[DD-r2SCANH] copper(I) perrhenate (I-4): calculated bandgap = 3.62 eV
[hybrid DFT (HSE06)] InGaB3As5 (Cm): calculated bandgap = 0.75 eV